Computed values

Formula  Space group  Case  Functional  DOS within ~0.2 eV of EF [states/eV per atom]
(100)-oriented Nb5V surface  C2/m, #12  film thickness 14.5 Å  r2SCAN meta-GGA  1.179
(11-20)-oriented HfZrSbAs surface  P-6m2, #187  film thickness 9.7 Å  SCAN+rVV10  0.465
(110)-oriented Ta4CoAl surface  P4/mcc, #124  film thickness 8.8 Å  HISS  0.675
(001)-oriented RhPt2Pd8 surface  C2/m, #12  film thickness 11.8 Å  DFT (PBEsol)  2.024